non-crystalline Si₀.₅₄Al₀.₄₆O₁.₄₉₃N₀.₁₈₅ was studied in r2SCAN with HSE06's shift (remark: a learned potential made the glass), where its calculated E_Tauc equals 6.01 eV and its index of refraction at 633 nm equals 1.615.
Within r2SCAN with HSE06's shift, amorphous B53Si47 oxide (remark: a learned potential made the glass) is found to have a calculated E_Tauc of 8.15 eV and an index of refraction at 633 nm of 1.456.
Within r2SCAN with HSE06's shift, non-crystalline Ge₂₅Ga₁₂Se₆₃ (remark: a learned potential made the glass) is found to have an index of refraction at 1550 nm of 2.573.
Within r2SCAN+rVV10, non-crystalline Si₀.₇B₀.₁₆Ca₀.₁₄O₀.₅₃₂N₀.₈₃₂ (remark: a learned potential made the glass) is found to have a mean nearest-neighbour bond distance of 1.839 Å and a formation energy relative to the pure elements of -1.77 eV per atom.
non-crystalline 66.3SnO₂-13.5Ga₂O₃-9.2In₂O₃-11ZnO (mol%) was studied in r2SCAN (remark: a learned potential made the glass), where its static dielectric constant ε_0 equals 16.0.
amorphous Ta50Ti22Ge20Nb8 oxide was studied in r2SCAN with HSE06's shift (remark: a learned potential made the glass), where its calculated E_Tauc equals 4.40 eV and its index of refraction at 633 nm equals 2.053.
non-crystalline Ga₉Ge₇Te₈₄ was studied in r2SCAN with HSE06's shift (remark: a learned potential made the glass), where its index of refraction at 1550 nm equals 4.483.
Within r2SCAN, non-crystalline 48PbO-20HfO₂-17GeO₂-15TeO₂ (mol%) (remark: a learned potential made the glass) is found to have a static dielectric constant ε_0 of 18.2.
Within r2SCAN+rVV10, non-crystalline 52.7Al₂O₃-26BaO-21.4HfO₂ (mol%) (remark: a learned potential made the glass) is found to have a density ρ of 4.467 g/cm³, a Young modulus of 103 GPa, an average cation coordination number of 5.09, a mean nearest-neighbour bond distance of 2.104 Å and a formation energy relative to the pure elements of -3.32 eV per atom.
amorphous Ti67Nb25Si8 oxide was studied in r2SCAN (remark: a learned potential made the glass), where its static dielectric constant ε_0 equals 23.6.
Within r2SCAN, non-crystalline 56.2Ta₂O₅-32.8SiO₂-10.9TiO₂ (mol%) (remark: a learned potential made the glass) is found to have a static dielectric constant ε_0 of 13.9.
Within r2SCAN with HSE06's shift, non-crystalline 69HfO₂-31TiO₂ (mol%) (remark: a learned potential made the glass) is found to have a calculated E_Tauc of 4.36 eV and an index of refraction at 633 nm of 2.168.
Within r2SCAN with HSE06's shift, non-crystalline 44.9Al₂O₃-55.1SiO₂ (mol%) (remark: a learned potential made the glass) is found to have a calculated E_Tauc of 6.16 eV and an index of refraction at 633 nm of 1.584.
Within r2SCAN, non-crystalline Si₀.₆₅Al₀.₂₉Y₀.₀₆O₁.₆₆₆N₀.₁₀₆ (remark: a learned potential made the glass) is found to have a calculated E_g including tail states of 4.35 eV.
non-crystalline 62HfO₂-11ZrO₂-27TeO₂ (mol%) was studied in r2SCAN+rVV10 (remark: a learned potential made the glass), where its density ρ equals 7.688 g/cm³, its Young modulus equals 105 GPa, its average cation coordination number equals 5.86, its mean nearest-neighbour bond distance equals 2.092 Å and its formation energy relative to the pure elements equals -3.00 eV per atom.
amorphous Si91C9 at 2.246 g/cm³ was studied in r2SCAN with HSE06's shift (remark: a learned potential made the glass; this method failed a lab check: refractive index), where its index of refraction at 633 nm equals 4.209.
amorphous Ge31Sb22Se47 was studied in r2SCAN with HSE06's shift (remark: a learned potential made the glass), where its index of refraction at 1550 nm equals 4.023.
amorphous W60N40 was studied in r2SCAN (remark: a learned potential made the glass), where its density ρ equals 14.88 g/cm³, its mean coordination number (MCN) equals 8.64, its mean nearest-neighbour bond distance equals 2.567 Å and its formation energy relative to the pure elements equals -0.00990 eV per atom.
non-crystalline 55Ta₂O₅-26.4TiO₂-18.6GeO₂ (mol%) was studied in r2SCAN with HSE06's shift (remark: a learned potential made the glass), where its calculated E_Tauc equals 4.50 eV and its index of refraction at 633 nm equals 2.074.
non-crystalline Ge₃₆Sb₃₄Te₃₀ was studied in r2SCAN with HSE06's shift (remark: a learned potential made the glass; this method failed a lab check: Tauc gap, between like materials), where its calculated E_Tauc equals 0.347 eV.
amorphous Si70P30 oxide was studied in r2SCAN with HSE06's shift (remark: a learned potential made the glass), where its calculated E_Tauc equals 7.81 eV and its index of refraction at 633 nm equals 1.502.
Within r2SCAN with HSE06's shift, non-crystalline 49.6TiO₂-23.3Nb₂O₅-22.6Al₂O₃-4.5Ta₂O₅ (mol%) (remark: a learned potential made the glass) is found to have a calculated E_Tauc of 4.14 eV and an index of refraction at 633 nm of 2.142.
Within r2SCAN with HSE06's shift, non-crystalline 42.8HfO₂-20Y₂O₃-17.9La₂O₃-19.3SiO₂ (mol%) (remark: a learned potential made the glass) is found to have a calculated E_Tauc of 5.59 eV and an index of refraction at 633 nm of 1.976.
Within r2SCAN, non-crystalline Si₀.₅₈La₀.₂₈Zr₀.₁₄O₁.₆₇₁N₀.₁₂₆ (remark: a learned potential made the glass) is found to have a static dielectric constant ε_0 of 12.7.